Computed values

OH-terminated m-HfO<sub>2</sub>(-111) (terminal OH: 2.3 nm⁻², bridging OH: 2.3 nm⁻²), C atom (in a molecule with no bond to the surface; bonded to 3 C and Ru; one of 2 alike) of intact adsorbed Ru(EtCp)2, θ = 0.76 nm⁻² by HSE06 ΔSCF on r2SCAN+rVV10 geometries (remark: not checked against measurements) => core-level C 1s binding-energy shift (relative to C bonded to 3 C and Ru in gaseous Ru(EtCp)2) -0.22 eV